Computed values

With DFT (r2SCAN), we obtain for the Σ19 (532)[-111] symmetric tilt grain boundary in bcc Mo a minimum Mo-Mo internuclear distance of 2.50 Å.

Calculations on the reaction [C7H5O2]* + HfCl4 → Cl* + [C7H5O2]HfCl3 at a full inhibitor layer of benzoic acid (bound by PhCOOH + NH2* → C7H5O2* + NH3; 4.3 per nm²) on amorphous Si3N4 with 4.3 NH2 and 4.3 NH per nm² (1.16 nm² cell, gas at 10 Pa) with transition-state theory on HSE06-D3(BJ)//r²SCAN+rVV10 (remark: not checked against measurements; a higher saddle may lie on the way; its edge-sharing tetrahedra may be unusually reactive; one patch of a glass that a learned potential made; the slab has a lower form; with estimated vibrations) yield a log10 of the net rate per site in s⁻¹ at 150 °C, ignoring competing reactions of -28.9, a log10 of the net rate per site in s⁻¹ at 250 °C, ignoring competing reactions of -23.7 and a log10 of the net rate per site in s⁻¹ at 350 °C, ignoring competing reactions of -20.2.

Calculations on the cleavage of the Ge-H bond in Ge(OH)3-H by aqueous F⁻ (extra explicit waters: 3, etchant: 1 M, mechanism: associative) with ωB97M-V/SMD//B3LYP-D4 (remark: this method missed its lab check; ωB97M-V's barriers for Ge and SiGe are far above those from measured etch rates) yield a Gibbs free energy of activation ΔG‡ at 25 °C for the greatest climb from the reactants or any previously reached minimum of 149.1 kJ/mol, a log10 of the pseudo-first-order Eyring rate constant per bond in s⁻¹ at 25 °C and 1 mol/L etchant of -13.3 and a decimal logarithm of the second-order Eyring rate coefficient per bond in dm³ mol⁻¹ s⁻¹ at 25 °C and infinite dilution of -13.3.

With hybrid DFT (HSE06), we obtain for HfO2, tetragonal, S.G. P42/nmc, cation sites 6.25% Sc and 6.25% Ta (fully relaxed Hf28Sc2Ta2O64 supercell, one special quasi-random structure) (remark: not checked against measurements; the tetragonal cell is distorted, and is tetragonal only on average) a shortest pseudocubic lattice parameter of 5.060 Å, an intermediate pseudocubic lattice constant of 5.065 Å and a longest pseudocubic lattice constant of 5.192 Å.

With HSE06-D3(BJ)//r²SCAN+rVV10, we obtain for the reaction Ga(CH3)3(g) → Ga(CH3)2* + CH3* (dissociative adsorption; Ga(CH3)2 goes to the P atom and CH3 to the In atom) at two bonded surface atoms (bare In and bare P) on InP(110) (clean surface) (lateral cell size 1.47 nm²) (remark: its k-points omit Γ, so the gap may be too wide) a calculated energy gap of the unreacted thin slab including surface states of 2.37 eV, a pre-reaction HOMO level of the slab relative to E_vac of -5.83 eV, an energy of the slab's lowest unoccupied state relative to the vacuum level before reaction of -3.46 eV, a calculated band gap of the thin slab at the transition state (surface states included) of 2.42 eV and a calculated final-state thin-slab band gap (products adsorbed, surface states included) of 2.40 eV.

Calculations on the reaction Si-H + HF → Si-F + H2 of one molecule with one Si-H bond in hydrogenated amorphous Si network (H12Si108) in which 10% of the atoms are H (at one representative 1.5 Å bond, attacked Si with bond lengths Si–H 1.50 Å and Si–Si 2.35, 2.36 and 2.36 Å, leaving H bonded to 1 Si) with PBE0-D3(BJ) on r²SCAN+rVV10 geometries (remark: barely checked against measurements; a learned potential made the glass; some cells of the glass have a lower form; probably about 0.2 eV too low, to judge by coupled cluster on molecules) yield an energy of the transition state with respect to the separated reactants (free molecule and glass) of 1.50 eV.

Calculations on CH3NH(a) → CH3(a) + NH(a), Al3Sc(111), Al/Sc termination with rev-vdW-DF2 yield a d_TS(C-N), breaking bond of 2.16 Å, an absolute value of the transition-state imaginary frequency, frozen slab of 491 cm⁻¹, a net QTAIM charge on the adsorbate in the transition state of -1.36 e and a ΔE_ZPE‡ for the forward reaction of -0.16 eV.

With hybrid DFT (HSE06), we obtain for a C dopant on a S site (CS) in 2H-MoS2 (2H polytype, at the measured lattice, charge 0, C3v symmetry, local vibrational mode: the highest of 2, 2-fold degenerate) a harmonic frequency of 640 cm⁻¹.